Within PBEsol, NiCoSi4 in R-3m, #166 ((0001) biaxial strain, ε = +2%) is found to have a density of states within about 0.2 eV of the Fermi level of 0.193 states/eV per atom, an energy relative to the unstrained cell of 11.22 meV/atom and a mean in-plane stress, positive in tension of 6.878 GPa.
Within rSCAN, TaSc in P-3m1, #164 (with the lattice vectors of TiTa) is found to have a density of states within about 0.2 eV of the Fermi level of 0.977 states/eV per atom and a mean Fermi velocity of 2.575 10⁵ m/s.
Within LDA, AgAl in Cmmm, #65 is found to have a density of states within about 0.2 eV of the Fermi level of 0.274 states/eV per atom and a mean Fermi velocity of 10.24 10⁵ m/s.
Within r2SCAN, PdMn3 in Pmm2, #25 is found to have a density of states within about 0.2 eV of the Fermi level of 1.169 states/eV per atom and a mean Fermi velocity of 2.385 10⁵ m/s.